Calculations on Au2Zn2Al (No. 13) with hybrid DFT (HSE06) yield a N(E) within ~0.4 eV of E_F of 0.252 states/eV per atom.
Calculations on a neutral Ag-on-Sn antisite (site 2 of 3) in La2AgAu3Sn4 (P-4m2) (30-atom cell, from the pure elements) with PET-OMat-S (machine-learned potential) yield an E_form of 0.37 eV.
Calculations on CmCdO2 (No. 123) with LDA+U+SOC (remark: doubtful: it includes the strain energy of another functional's geometry) yield a mixing energy relative to CmO and CdO in the Fm-3m structure of -25.10 meV/atom.
With DFT (r2SCAN), we obtain for a neutral Ir vacancy in IrCu7 (P4/mmm) (32-atom cell) a mean radial displacement of the defect's first coordination shell (positive outward) of -0.042 angstrom and a largest displacement magnitude among host-lattice atoms of 0.044 angstrom.
With DFT (r2SCAN), we obtain for the neutral F vacancy in FeVP2O8F2 (No. 2) (supercell size: 28 atoms, reference: pure elements) an E_form of 3.59 eV.
With rVV10, we obtain for a N atom occupying an O lattice site in H3OBr (No. 160) (sublattice concentration 1/9) (remark: doubtful: differences from other cells or methods may come from unequal k-meshes, smearings or other settings) a highest spin moment of any atom of 0.204 μB.
With hybrid DFT (HSE06), we obtain for a slab cut parallel to the (10-10) plane of Ca3RhIn3Ge2 (roughly 13 angstroms thick, using the ordered phase's crystallographic axes, outermost calcium atoms replaced by strontium) a N(E) within ~0.2 eV of E_F of 0.548 states/eV per atom.
With hybrid DFT (HSE06), we obtain for the (100) facet of YMoO3 (No. 62) (t_film = 11.8 Å) (remark: not the ground state) an electron affinity (EA) of 2.50 eV.
With PET-OMat-S (machine-learned potential), we obtain for CaMgCu4Si2Se6Te2 (No. 8) a mean atomic volume of 24.3 Å3/atom.
With hybrid DFT (HSE06), we obtain for Pt substituting for Au (site 1 of 2) in AuIn2 (P31m) (1 in 9) a N(E) within ~0.4 eV of E_F of 0.339 states/eV per atom.
Calculations on a P atom occupying a S lattice site in YAsS (No. 62) (sublattice concentration 1/16) with DFT-PBEsol (remark: doubtful) yield a total spin moment m_s of the cell of 0.995 μB.
Calculations on Ba5As3 (P63/mcm) with PET-MAD-S 1.6 (machine-learned potential) yield a mean atomic volume of 38.0 Å3/atom.
Calculations on the neutral Pt vacancy (next to 1 S, 3 Se and 2 Te) in ordered PtS0.25Se1.25Te0.5 (No. 6) (24-site supercell) with r2SCAN+D3(BJ) yield a mean radial displacement of the defect's first coordination shell (positive outward) of -0.117 angstrom and a largest displacement magnitude among host-lattice atoms of 0.530 angstrom.
Calculations on Sr2BiF2 (No. 139) with DFT (r2SCAN) yield an a of 4.068 angstrom and a unit-cell edge length c of 14.39 angstrom.
With DD-r2SCANH, we obtain for a P atom occupying an O lattice site (site 5 of 7) in Zn3Mo2O9 (No. 11) (sublattice concentration 1/36) a calculated largest energy gap near the Fermi level of 3.042 eV, a calculated HOMO-LUMO gap of 3.042 eV, a total spin moment m_s of the cell of 1 μB and a highest spin moment of any atom of 0.352 μB.
Calculations on the neutral Sc vacancy (10-fold site) in Sc2BiO (No. 129) (32-site supercell) with DFT (LDA) yield a N(E) within ~0.4 eV of E_F of 0.437 states/eV per atom.
With DFT-PBEsol, we obtain for a Re atom occupying a Sr lattice site in strontium stannate (No. 74) (sublattice concentration 1/8) (remark: doubtful: the moment doesn't fit the electron count, so bands are partly filled on this k-mesh) a total spin moment m_s of the cell of 3.961 μB and a highest spin moment of any atom of 2.076 μB.
Calculations on Sc2Ir3Ga (No. 164) with hybrid DFT (HSE06) yield a N(E) within ~0.4 eV of E_F of 0.083 states/eV per atom.
Calculations on Ga substituting for Sn in SnPtS2Te2 (P3m1) (25% Ga) with rVV10 yield a N(E) within ~0.4 eV of E_F of 0.316 states/eV per atom.
Calculations on the (101) surface of La6Sn3O2 (I4/mmm) (14.3 Å film) with hybrid DFT (HSE06) yield a work function of 2.10 eV.
With hybrid DFT (HSE06), we obtain for an As atom occupying a Sn lattice site (10-fold site) in In3Au3PdSn2 (No. 156) (sublattice concentration 1/8) a N(E) within ~0.4 eV of E_F of 0.315 states/eV per atom.
With DFT (r2SCAN), we obtain for BaPdN (P42/mmc) an a of 3.913 angstrom and a unit-cell edge length c of 8.240 angstrom.
Calculations on a Ca atom occupying a Sr lattice site in SrNiSn3 (No. 107) (sublattice concentration 1/5) with DFT (r2SCAN) yield a N(E) within ~0.4 eV of E_F of 0.335 states/eV per atom.
Calculations on the neutral Al vacancy (site 3 of 3) in WRu6Al5 (No. 65) (36-site supercell) with mBEEF yield a N(E) within ~0.4 eV of E_F of 0.637 states/eV per atom.